Computed values

formula & space group & theory & ΔE$_{f}$ [eV/atom] \\
\hline
cubic Al1 Mg1 Zn1 & No. 216 & DFT-HSE06 & 0.03 \\